Simulation summary

DFT-HSE06 predicts that a neutral I vacancy (4-fold site) in Ba4BiI5 (Immm) (30-atom cell, from the pure elements) (remark: doubtful: it includes the strain energy of another functional's geometry) has a formation energy of 3.76 eV.